First-principles data

1. amorphous InGaZnO4, O atom (bonded to 1 In, 2 Ga and 1 Zn; to 1 In, 1 Ga and 1 Zn without the defect; 2.64 Å from the defect) at interstitial H (charge -1; as H on metal; nearest metals Ga at 1.5 Å, Zn at 2.3 Å, Ga at 2.5 Å, Ga at 2.9 Å and Zn at 3.0 Å): r2SCAN (remark: such values missed their lab check; a learned potential made the glass; the structure isn't a minimum in HSE06; usually not the lowest form at this charge) C_Q (e²qQ/h) of ¹⁷O -0.94 MHz, asymmetry ηQ of the quadrupole coupling tensor 0.85
2. amorphous Ga-Zn mixed oxide with a molar Ga-to-Zn ratio of 1:1, O atom (bonded to 3 Ga; 2.93 Å from the defect) at an O vacancy holding one H (charge +1; as H on metal; the missing O was bonded to 2 Ga and 2 Zn; nearest metals Ga at 1.8 Å, Zn at 2.0 Å, Ga at 2.5 Å, Zn at 2.7 Å and Zn at 2.9 Å): HSE06 on r²SCAN geometries (remark: such values missed their lab check; a learned potential made the glass) C_Q (e²qQ/h) of ¹⁷O 5.50 MHz
3. non-crystalline In–Ga–Zn oxide with [In]:[Ga]:[Zn] = 4:2:3, O atom (bonded to 1 Ga and 2 Zn at 1.83 to 1.96 Å), defect-free quenched configuration #5: HSE06 on r²SCAN geometries (remark: such values missed their lab check; a learned potential made the glass) C_Q (e²qQ/h) of ¹⁷O 5.14 MHz
4. amorphous Ga2O3, O atom (of a hydroxyl; neighbours Ga at 1.86 Å (which has 4 O), Ga at 1.96 Å (5 O); H at 0.994 Å; 0.99 Å from the defect) at interstitial H (charge +1; as a hydroxyl; nearest metals Ga at 2.4 Å, Ga at 2.5 Å, Ga at 2.6 Å, Ga at 2.7 Å and Ga at 3.2 Å): HSE06 on r²SCAN geometries (remark: such values missed their lab check; a learned potential made the glass) C_Q (e²qQ/h) of ¹⁷O 6.43 MHz, asymmetry ηQ of the quadrupole coupling tensor 0.62